Within HSE06 hybrid DFT, LaAcAl2O6 (Fm-3m) is found to have an average volume per atom of 11.1 A^3/atom.
Ba6SrBi3F8 (P4/mmm) was studied in r²SCAN+rVV10, where its average volume per atom equals 25.6 A^3/atom.